DFT results

Task: estimate the rev-vdW-DF2//r2SCAN+rVV10 result for the reaction La-O-H* + GaMe3 → La-O-GaMe2* + CH4 (next cycle's ligand exchange; following O-H* + LaCp3 → O-La(C5H5)2* + CpH and then O-La(C5H5)2* + H2O → O-La(C5H5)(OH)* + CpH and then O-La(C5H5)(OH)* + H2O → O-La(OH)2* + CpH; the grafted La is bonded to two O and two OH of the surface) on α-cristobalite SiO₂(101) surface with 4.9 single silanol groups/nm² (in-plane supercell area of 1.63 nm²) (remark: not checked against measurements; the starting surface has a lower form).
Answer: initial-state adsorption energy ΔE_ads (negative if energetically favourable) -1.16 eV, reaction energy with reactants and products at infinite separation -1.11 eV, reaction energy from separated reactants to separated products at the most favorable site found -1.26 eV, energy of the adsorbed products relative to the separated reactants, prior to desorption -1.19 eV and energy change on desorption of the product molecule (adsorbed → gas) 0.08 eV

Q: What does DD-RSH-CAM give for Bi incorporated on the Al sublattice in AlSb (remark: spin-orbit coupling matters here, and is left out; a charge may not be stable)?
A: The trap level Et − Ev (2+/+) is 0.24 eV and the trap depth Ec − Et (2+/+) is 1.55 eV.

Q: What does r2SCAN+rVV10//rev-vdW-DF2 give for the reaction Ni(iPr-amd)* → Ni* + iPr-amd* on Al-terminated Ni2Al3(10-11) (iPr-amd: N,N'-diisopropylacetamidinate) (remark: this method puts whole depositions too far uphill)?
A: The ΔrE for separately adsorbed species is -0.02 eV.

Task: estimate the HSE06 on r2SCAN geometries result for an O atom (bonded to 2 In and 2 Zn; 3.78 Å from the defect) at interstitial H (charge +1; as a hydroxyl; nearest metals In at 2.6 Å, In at 2.6 Å, In at 2.7 Å, Zn at 2.8 Å and Zn at 2.9 Å) in amorphous In-Zn-O with In:Zn = 2:1 (remark: such values missed their lab check; a learned potential made the glass).
Answer: C_Q(¹⁷O) 3.13 MHz

Q: What does DFT (r2SCAN) give for interstitial F in ZrSi2 in Cmcm (most stable site, F next to 1 Si and 1 Zr, F taken from HF with release of H2) (remark: not checked against measurements)?
A: The solution energy without ZPE correction is 1.90 eV and the E_sol (with ZPE) is 1.85 eV.

Task: estimate the r2SCAN on r2SCAN+rVV10 geometries result for a surface O atom (bonded to H and 3 Mg, and to Ga of the adsorbate; donating 2 H bonds to O; 0.3 Å above the adsorbate-free surface's top heavy atom) beside intact adsorbed GaMe3 on hydroxyl-covered MgO(111) bearing 13.1 bridge-bonded OH per nm² (adsorbed at an areal density of 1.09/nm²).
Answer: atoms-in-molecules (AIM) charge on O in the ground state -1.44 e and net Bader charge of the core-ionized oxygen atom, core-hole charge included -0.91 e

Q: What does r2SCAN ΔSCF on r2SCAN+rVV10 geometries give for a Cl atom (bonded to Cl, and to Zr of the surface; accepting an H bond from O) of intact adsorbed Cl2 on hydroxylated (1̄11) surface of monoclinic ZrO₂ with 4.5 bridging OH groups per nm² (adsorbed at an areal density of 0.75/nm²) (remark: not checked against measurements; at best metastable, as a reacted form is lower; a bond of the surface opens; less sure, as electrons probably drifted into a level that the hole pulls down)?
A: The Cl 2p3/2 binding energy minus that of Cl bonded to Cl in gaseous Cl₂ is -4.53 eV and the final-state contribution ΔE_final to the Cl 2p3/2 BE shift from Cl bonded to a neighboring Cl in gaseous Cl₂ is -2.60 eV.

Q: What does HISS give for Bi on Si's site next to interstitial Si in diamond cubic Si in Fd-3m (net spin 1 μB at charge 0 and 0 μB at charge -1) (remark: it has rearranged away from the named sites)?
A: The mass-weighted displacement ΔQ between charge states 0 and -1 is 0.89 amu^½ Å and the largest single-atom relaxation between charge states 0 and -1 is 0.06 angstrom.

Q: What does DFT (r2SCAN) give for Al substituting for Co at the coincidence interface of Si-terminated CoSi2(111) with Si-terminated 3C-SiC(111) (substituting on the most open Co site, one solute atom per 1.10 nm², matched at 9:13 surface cells, rotated by 13.9°, SiC strained by 1.5% and 1.5%) (remark: not checked against measurements; an idealized interface, with no sites tried inside the SiC)?
A: The solute segregation energy, referenced to a substitutional site in bulk CoSi₂ (negative values favour segregation) is -0.50 eV.

Q: What does r2SCAN+rVV10 give for the reaction Me* → CH2* + H* (ligand's decomposition on a metal; following CH4 → Me* + H) on bare Pt(111) (1.07 nm² cell) (remark: not checked against measurements; its electronic state is in doubt)?
A: The reaction energy (ΔE_rxn) is 0.09 eV.

Task: estimate the ωB97M-V/SMD//B3LYP-D4 result for the aqueous cleavage of the Si-Cl bond of Si(SiH3)3-Cl (a cluster model of silicon after a halogen's etch) by HF2⁻ (4 further explicit waters, etchant at 1 mol/L, associative path) (remark: this method missed its lab check; no saddle was found, so a constrained structure stands in for it).
Answer: electronic energy ΔE of the first TS (formation of the silicon-fluorine bond) with the isolated reactants as zero -37.5 kJ mol⁻¹ and electronic energy change from the isolated reactants to transition state 2 (Si-Cl bond dissociation) -73.7 kJ mol⁻¹

Q: What does HSE06 on r2SCAN geometries give for an O atom (neighbours Ga at 1.92 Å (which has 4 O), In at 2.19 Å (6 O), In at 2.21 Å (5 O), In at 2.43 Å (6 O); 2.69 Å from the defect) at an O vacancy (charge +2; the missing O was bonded to 3 In and 1 Zn; nearest metals In at 2.2 Å, Zn at 2.4 Å, In at 2.4 Å, In at 2.5 Å and Zn at 2.8 Å) in amorphous In-Ga-Zn oxide (In:Ga:Zn = 2:1:3) (remark: such values missed their lab check; a learned potential made the glass)?
A: The C_Q(¹⁷O) is -3.57 MHz and the η (EFG) is 0.79.

Task: estimate the harmonic transition-state theory on RPBE//rev-vdW-DF2 result for chd* → cyclo[CH₂CHCHCHCHCH]* + H* on the (0001) facet of Ru precovered with 7.9 CO per square nanometre (1.02 nm² cell, chd: 1,3-cyclohexadiene) (remark: may be too fast, as any rise to the separated fragments isn't counted; the reactant is unbound in this method, so this means little).
Answer: lg(k_fwd/s⁻¹) at 200 °C 12.9, lg(k_fwd/s⁻¹) at 300 °C 13.0 and lg(k_fwd/s⁻¹) at 400 °C 13.0

Task: estimate the r2SCAN on HSE06 geometries result for a defect pair of Sr incorporated on the Hf sublattice and La incorporated on the Zr sublattice in ordered Hf₀.₅Zr₀.₅O₂ in Pc (polar orthorhombic, layer-by-layer Hf/Zr ordering on (001), defect charge 0, total spin 1/2, defect point group ≈ C1) (remark: the defect's images may have set the spin's place).
Answer: total spin population on the Hf atoms -0.01 electrons, total spin population on the La atoms 0.01 electrons, total spin population on the O atoms 1.03 electrons, total spin population on the Sr atoms 0.00 electrons and total spin population on the Zr atoms -0.03 electrons

Q: What does DFT-PBEsol give for Ru on the Ni site at the (011) twin boundary in MnP-type NiSi (0.66 nm² per solute atom) (remark: not checked against measurements)?
A: The solute-induced change in the work of separation per solute atom in the Rice-Wang model, lowest-energy site on either fracture surface (negative = embrittling) is 0.14 eV.

Task: estimate the RPBE//r2SCAN+rVV10 result for the reaction O-H* + Ta(NMe2)5 → O-Ta(NMe2)4* + HNMe2 (first ligand exchange) on hydroxylated bixbyite In₂O₃(111) surface with a bridging OH density of 3.4 nm⁻² (A = 1.78 nm² per surface cell) (remark: r2SCAN+rVV10 missed its lab check on barriers; a barrierless path may exist).
Answer: transition-state energy relative to the adsorbed state 0.35 eV and energy of the transition state above the separated reactants 1.24 eV

Q: What does rev-vdW-DF2 give for subsurface F interstitial in Si-terminated h-MoSi₂(101̄1) (F coverage 9.8 atoms/nm² (7 per cell), most weakly bound atom at its most stable site 2.15–4.3 Å below the surface, the rest staying adsorbed) (remark: metastable, as a structure with a displaced host atom lies lower)?
A: The frozen-host frequency of the lowest-lying of the three vibrational modes of the fluorine atom is 164 cm⁻¹, the middle of the three vibrational frequencies of F (host atoms fixed) is 306 cm⁻¹ and the highest of the three vibrational frequencies of F (host atoms fixed) is 414 cm⁻¹.

Task: estimate the RPBE//rev-vdW-DF2 result for Mo((CH3)3CN)2Cl2 adsorbed on Mo(110) precovered with 9.1 O per nm² (in-plane cell area 1.75 nm²) (remark: the same calculation in rev-vdW-DF2 missed its lab check on clean surfaces; an adsorbed state may be short-lived; it may split as it lands).
Answer: adsorbate binding energy (negative = attractive) -0.43 eV and ΔE_ads relative to the clean surface (positive = weaker adsorption) 1.89 eV

Q: What does r2SCAN+rVV10//rev-vdW-DF2 give for the reaction Cu(hfac)(cod)(g) + 1/2 HCOOH(g) → Cu(s) + Hhfac(g) + cod(g) + 1/2 CO2(g) (Hhfac: hexafluoroacetylacetone (enol), cod: 1,5-cyclooctadiene, hfac: hexafluoroacetylacetonate) (remark: this method missed its lab check, putting depositions too far uphill)?
A: The E_elec(products) − E_elec(reactants) is 0.08 eV, the ΔrG at 200 °C, pi = 1 bar for every gas is -0.75 eV, the ΔrG at 300 °C, pi = 1 bar for every gas is -0.92 eV and the ΔrG at 400 °C, pi = 1 bar for every gas is -1.07 eV.

Task: estimate the HISS + transition-state theory with r2SCAN prefactors result for interstitial molecular N₂ in amorphous indium zinc oxide (In:Zn = 1:5) (averaged over sites neighbouring voids) (remark: a learned potential made the glass; not checked against measurements; a lower hop is often missed; one hop doesn't show how mobile it is).
Answer: log10 rate of the lowest-barrier N₂ diffusion hop, in s⁻¹, charge state 0, T = 100 °C -8.4, log10 rate of the lowest-barrier N₂ diffusion hop, in s⁻¹, charge state 0, T = 250 °C -2.2 and log10 rate of the lowest-barrier N₂ diffusion hop, in s⁻¹, charge state 0, T = 400 °C 1.2

Task: estimate the r2SCAN with HSE06 band edges result for Li incorporated on the B sublattice in zincblende BN (Δμi = 0 for all elements, relative to the elemental phases) (remark: not checked against measurements).
Answer: formation energy with the Fermi level at midgap 4.42 eV and thermodynamically stable charge state at EF = E_VBM + Eg/2 -2 e

Q: What does HISS give for a Si dangling bond back-bonded to three O atoms near the Si(001)/SiO₂ interface, model 3 (3.6 Å into the amorphous SiO2 from interface 2, total charge 0, reaction: Si-H + H2O → Si-OH + H2) (remark: one path at one site in one model; an end point may not be fully relaxed; not checked against measurements)?
A: The forward barrier height is 1.70 eV, the activation energy for the reverse reaction, Ea,r is 2.34 eV and the energy change of the reaction (products minus reactants) is -0.64 eV.

Q: What does hybrid DFT (HSE06) give for a Ge vacancy near the interface of HfO2/SiO2 on Si0.75Ge0.25(001) strained to Si (7.3 Å into the Si0.75Ge0.25 from interface 4, the lower (001) face of Si0.75Ge0.25 against SiO2, at a site bonded to 1 Ge + 3 Si, Fermi level at the VBM of Si0.75Ge0.25, against Ge) (remark: one site in one model; a nearby site is lower; a lower state of another sort isn't counted; not checked against measurements)?
A: The formation energy (q = +2) is 3.79 eV.

Q: What does RPBE//rev-vdW-DF2 give for the reaction Ni(CH2CHCH2)(Cp)* → Ni(Cp)* + CH2CHCH2* on Ni-terminated δ-Ni2Si(100) (axes b < a < c) precovered with 3.8 Cl per nm² (in-plane cell area 1.05 nm²) (remark: the barrier may be too high, as the path starts above the reactants' lowest state; the layer rearranges into a higher form than its reference, and a lower one may exist)?
A: The ETS relative to the gas-phase reactant is 0.55 eV.

Task: estimate the r2SCAN+rVV10 result for a free-standing (001) film of 6 cation layers cut from monoclinic (P21/c) HfO2 (2×1 cell, bare, doped with 1 Mg for Hf and 1 O vacancy per 53 Å² cell, dopants in the middle layers) (remark: not checked against measurements; the k-mesh can miss a band edge).
Answer: ionisation potential referenced to the higher of the two faces' vacuum levels 7.41 eV, ionization potential (IP) at the face with the lower vacuum level 6.79 eV, higher-vacuum-level-side electron affinity 3.91 eV, electron affinity (EA) on the lower-vacuum-level side 3.29 eV and calculated energy band gap (counting any surface states) 3.50 eV

Q: What does rev-vdW-DF2 give for Al(CH₃)₂Cl* dissociation to Al(CH₃)Cl* and CH₃* on Al–Sc-terminated Al₃Sc(111) with an adlayer of 16.4 Al atoms nm⁻² (in-plane cell area 1.16 nm²) (remark: the saddle has no imaginary mode on a rigid slab; the surface itself rearranges)?
A: The TS Al···C distance (bond cleavage) is 2.33 angstrom, the net Bader charge of the adsorbate at the transition state is -0.99 e and the ZPE correction to Ea,fwd is -0.01 eV.

Q: What does PBEsol on HSE06 geometries give for a defect pair of a Li interstitial and N incorporated on the O sublattice in monoclinic HfO₂ (charge -1, spin 1/2, on the O site with 4 Hf at a mean 2.20 Å, about C1 symmetry, nucleus: Hf with 7 O at 2.04 to 2.26 Å, 5.76 Å from the atom with the most spin) (remark: this charge is never the stable one)?
A: The integrated spin magnetization in the atom's Voronoi volume is 0.019 electrons.

Task: estimate the DFT (LDA) result for perovskite SrZrO₃ (1 V_Sr + 2 H_i, 8-f.u. supercell) (lowest-energy configuration found, zero stress, space group Pm, pseudocubic axes a ≤ b ≤ c, single-domain response at 0 K and constant strain) (remark: the same calculation in r2SCAN+rVV10 missed its lab check; the cell is polar, so this may be a frozen ferroelectric's response).
Answer: average static dielectric constant 30.8, total (electronic + ionic) dielectric constant along a 30.8, static dielectric constant along b 32.7 and static dielectric constant along c 28.8

Q: What does PBE0-D3(BJ)//ωB97X-D3(BJ) give for the gas-phase dissociative ionization e⁻ + Mg(OH)(hfac) → Mg(OH)⁺ + hfac + 2 e⁻ (hfac: hexafluoroacetylacetonato) (remark: not checked against measurements)?
A: The thermodynamic energy threshold E_thr at 0 K is 12.77 eV.

Q: What does DFT (r2SCAN) give for a Ga atom (bonded to 4 O; 2.88 Å from the defect) at interstitial H (charge -1; as a hydroxyl; nearest metals Ga at 2.4 Å, Ga at 2.4 Å, Ga at 2.9 Å, Ga at 3.3 Å and Ga at 3.4 Å) in amorphous-phase Ga₂O₃ (remark: not checked against measurements; a learned potential made the glass; metals trap two of the electrons; includes a lasting rearrangement of the glass; without the cell's charged background, about 0.2 eV higher per unit of positive charge; with the core hole its sign may differ)?
A: The Ga 1s BE shift (initial state only) vs. mean Ga BE of the defect-free film is 0.19 eV and the defect-induced initial-state shift in the Ga 1s binding energy of the same atom is 0.06 eV.

Task: estimate the RPBE ΔSCF on r2SCAN+rVV10 geometries result for an O atom (bonded to C, and to W of the surface) of intact adsorbed benzaldehyde on bare W(110) slab (adsorbed at an areal density of 0.88/nm²) (remark: not checked against measurements).
Answer: core-level O 1s binding-energy shift (relative to O bonded to C in gaseous benzaldehyde, after adding the adsorbate-free surface's work function) -1.56 eV

Task: estimate the hybrid DFT (HSE06) result for an O-vacancy–F complex near the SiO₂/Si₀.₇₅Ge₀.₂₅(001) interface (Si₀.₇₅Ge₀.₂₅ strained to Si) (0.3 Å from interface 1 on the Si₀.₇₅Ge₀.₂₅ side) (remark: one site in one model).
Answer: net spin magnetic moment in charge state -1 0.00 Bohr magnetons, shortest interatomic distance from the F atom to a bonded neighbour, Si, charge state -1 1.629 angstrom and IAO atomic charge of F for the defect in charge state -1 -0.55 e